Computed values

According to GFN1-xTB (tight binding), the neutral Ti vacancy in 1T-TiS2 (27-atom supercell at +1.5% (0001) epitaxial strain) has a mean density of states in a window of roughly ±0.4 eV centred on E_F of 0.571 states/eV per atom.
At the PBEsol level, substitutional Cu in fcc Pd (3.7% Cu-doped) (remark: doubtful) shows a mean density of states in a window of roughly ±0.4 eV centred on E_F of 1.495 states/eV per atom.
At the vdW-DF level, Zn substituting for Co (site 3 of 3) in Fe6Co5Ni (Pmmm) (20% Zn) shows a mean density of states in a window of roughly ±0.4 eV centred on E_F of 0.937 states/eV per atom, a spin polarisation of the electronic states near the Fermi level of -66.11 %, a total magnetization of the cell of 23.67 μ_B and a largest local magnetic moment (spin contribution) of 2.721 μ_B.
At the PBE level, the (10-10) face of hexagonal close-packed Pt (film thickness 12.0 Å) shows a mean density of states in a window of roughly ±0.4 eV centred on E_F of 1.272 states/eV per atom.
At the PBEsol level, a substitutional Ni impurity at the Ag site (site 2 of 3) in Ag3Cu3Sn2 (Pm, no. 6) (16.7% Ni-doped) shows a mean density of states in a window of roughly ±0.4 eV centred on E_F of 0.288 states/eV per atom.
According to LDA, Al8C3SiGe2 (Cm, no. 8) has a mean density of states in a window of roughly ±0.4 eV centred on E_F of 0.177 states/eV per atom.
At the PBE+D3(BJ) level, AgAl3 (C2/m, no. 12) shows a mean density of states in a window of roughly ±0.4 eV centred on E_F of 0.374 states/eV per atom.
According to r2SCAN+D4, 3C-Ag (remark: doubtful: the k-mesh, or the interpolation on it, may be too coarse) has a mean density of states in a window of roughly ±0.4 eV centred on E_F of 0.300 states/eV per atom.
At the PBEsol level, C15 SrPd2 shows a mean density of states in a window of roughly ±0.4 eV centred on E_F of 0.460 states/eV per atom.
According to r²SCAN, ZrTiVN3 (P-3m1, no. 164) has a mean density of states in a window of roughly ±0.4 eV centred on E_F of 0.522 states/eV per atom.
According to PBE, the neutral Y vacancy in Y2AlSi2 (C2/m, no. 12) (35-atom supercell at +1.5% (001) epitaxial strain) has a mean density of states in a window of roughly ±0.4 eV centred on E_F of 0.490 states/eV per atom.
At the PBE level, an isolated sheet of TaNbW2S8 shows a mean density of states in a window of roughly ±0.4 eV centred on E_F of 0.421 states/eV per atom and a mixing energy relative to isostructural NbWS4 and TaWS4 sheets of -0.354 meV atom⁻¹.
According to MS2, Hf2Pd (I4/mmm, no. 139) (remark: doubtful: the run may have ended in a false, metastable or unconverged electronic or spin state) has a mean density of states in a window of roughly ±0.4 eV centred on E_F of 1.334 states/eV per atom.
According to r²SCAN, a substitutional Pd impurity at the Cu site (site 1 of 3) in Ag3Cu3AlSn (Pm, no. 6) (1 of 12 replaced) has a mean density of states in a window of roughly ±0.4 eV centred on E_F of 0.273 states/eV per atom.
At the PBE level, a neutral Pb antisite on the Ag site (6-fold site) in Ag5Pb2O6 (P-31m, no. 162) (supercell of 26 atoms) shows a mean density of states in a window of roughly ±0.4 eV centred on E_F of 0.184 states/eV per atom.
According to PBE, the neutral Ga vacancy in GaBSb2 (R3m, no. 160) (supercell of 28 atoms) has a mean density of states in a window of roughly ±0.4 eV centred on E_F of 0.185 states/eV per atom.
At the PBE level, the neutral Ag vacancy in beta-AgMgSb (supercell of 24 atoms) shows a mean density of states in a window of roughly ±0.4 eV centred on E_F of 0.308 states/eV per atom.
At the PBE+D3 level, ordered K0.25Na0.75Au2 (P3m1, no. 156) shows a mean density of states in a window of roughly ±0.4 eV centred on E_F of 0.238 states/eV per atom.
According to LDA, a substitutional Al impurity at the Si site (site 3 of 4) in ordered Si0.5Ge0.125Sn0.375 (R3m, no. 160) (25% Al-doped) has a mean density of states in a window of roughly ±0.4 eV centred on E_F of 0.195 states/eV per atom.
At the rev-vdW-DF2 level, V6BiSb3 (R3m, no. 160) shows a mean density of states in a window of roughly ±0.4 eV centred on E_F of 0.867 states/eV per atom.
At the PBEsol level, a neutral C vacancy in HfZr2CN2 (P3m1) (24-atom cell) shows a mean density of states in a window of roughly ±0.4 eV centred on E_F of 0.295 states/eV per atom.
According to LDA, In substituting for Sn in α-SnO (P4/nmm) (6.25% In) has a mean density of states in a window of roughly ±0.4 eV centred on E_F of 0.099 states/eV per atom.
According to TPSS, a neutral Hf vacancy in HfTiVN3 (P3m1) (24-atom cell) has a mean density of states in a window of roughly ±0.4 eV centred on E_F of 0.405 states/eV per atom.
According to LDA, Al (Fm-3m, no. 225) has a mean density of states in a window of roughly ±0.4 eV centred on E_F of 0.385 states/eV per atom.